rhombohedral Ni2O8SrV2 (#148), at T = 300 K; r2SCAN+U; tunnelling percent of conductivity: 21
UO2(OH)2 (Cmce), at 300 K; r2SCAN+rVV10; tunnelling percent of conductivity: 3
cubic Ge3O12Sb4 (#220), at T = 600 K; r²SCAN; tunnelling percent of conductivity: 34
triclinic Na2Mg(SeO4)2·2H2O (#2), at T = 300 K; r²SCAN; tunnelling percent of conductivity: 22